TaCrB2 (Amm2) by DFT (r2SCAN) -> ΔHf -0.57 eV atom⁻¹
orthorhombic PdGe₄ (Ccce, no. 68) by DFT (r2SCAN) -> ΔHf 0.07 eV atom⁻¹
Bi2ZnO5 (Pbca) by DFT (r2SCAN) -> ΔHf -1.20 eV atom⁻¹
orthorhombic Ti₆CuGa₅ (Cmmm, no. 65) by DFT (r2SCAN) -> ΔHf -0.47 eV atom⁻¹
orthorhombic Sr₃Mg₂In₃ (Immm, no. 71) by DFT (r2SCAN) -> ΔHf -0.36 eV atom⁻¹
Y2Pt (C2/m) by DFT (r2SCAN) -> ΔHf -0.95 eV atom⁻¹
rhombohedral Ra₄YIr₃O₁₂ (R-3m, no. 166) by DFT (r2SCAN) -> ΔHf -2.19 eV atom⁻¹
triclinic C₁₈H₂₄N₂O₄Pd (P-1, no. 2) by r2SCAN+rVV10 -> ΔHf -0.26 eV atom⁻¹
orthorhombic K₃AlBi₂ (Ibam, no. 72) by r2SCAN+rVV10 -> ΔHf -0.45 eV atom⁻¹
orthorhombic Pd₂Pt₃Al₃ (Immm, no. 71) by DFT (r2SCAN) -> ΔHf -0.87 eV atom⁻¹
monoclinic La₂PtAgZn (P2₁/m, no. 11) by DFT (r2SCAN) -> ΔHf -0.66 eV atom⁻¹
hexagonal CaAlSi (P6₃/mmc, no. 194) by DFT (r2SCAN) -> ΔHf -0.45 eV atom⁻¹